Simulation summary

Compound  Space group  Theory  D(E) averaged from about 0.2 eV below to about 0.2 eV above EF [states/eV per atom]  Spin polarisation near the Fermi level [%]  Largest local magnetic moment (spin contribution) [μ_B]
Fe6AlBiN2  Fm-3m  DFT (PBE)  0.725  -53.10  1.976